Computed values

We ran PBEsol on the (100) surface of Mn2Fe5Al in I4/mmm (9.7 Å film) and found that its computed band gap is 0.00 eV.
We ran HSE12s on Ni$_7$Zn$_3$ (110) in C2/m, no. 12 (10.3 Å film) and found that its computed band gap is 0.00 eV.
When Ta$_3$WC$_3$ (11-20) in R3m, no. 160 (4.6 Å film) is calculated with r2SCAN+SOC, the computed band gap is 0.00 eV.
We ran HISS on Cd$_3$Al$_2$GaBi$_3$Te$_3$ in Cm, no. 8 and found that its computed band gap is 0.55 eV.
When a film with its surfaces parallel to the (110) planes of TiAuZn$_2$ (about 9 Å thick, with Ag for the outermost Zn) is calculated with HSEsol, the computed band gap is 0.00 eV.
When IrAlO4 in P21/c is calculated with revTPSS, the computed band gap is 0.00 eV.
When Ca$_3$SeC$_3$ (11-20) in P-6m2, no. 187 (6.1 Å film) is calculated with sX-LDA, the computed band gap is 0.32 eV.
We ran HSE06 on Ba2Al in C2/m and found that its computed band gap is 0.00 eV.
We ran HSE06 on the (100) surface of MgZnSe2 in Pmn21 (6.1 Å film) and found that its computed band gap is 3.29 eV.
We ran HSE06 on Cu$_3$ScIn$_2$O$_6$ in C2/m, no. 12 and found that its computed band gap is 2.43 eV.
When CsHg$_2$GaTe$_4$ (001) in I222, no. 23 (18.9 Å film) is calculated with PBEsol+D3, the computed band gap is 1.34 eV.
When NiCuAl$_2$ (110) in P4/mmm, no. 123 (6.1 Å film) is calculated with SCAN+rVV10, the computed band gap is 0.00 eV.
When CoNi$_2$Al$_4$ (0001) in R-3m, no. 166 (19.4 Å film) is calculated with HISS, the computed band gap is 0.00 eV.
When MgYCo4 in F-43m is calculated with WC, the computed band gap is 0.00 eV.
We ran HSE06 on MgLa$_4$Cu (101) in P4/mmm, no. 123 (10.6 Å film) and found that its computed band gap is 0.00 eV.
When HfZr$_2$Pt$_3$Al$_3$ in Amm2, no. 38 is calculated with PBEsol, the computed band gap is 0.00 eV.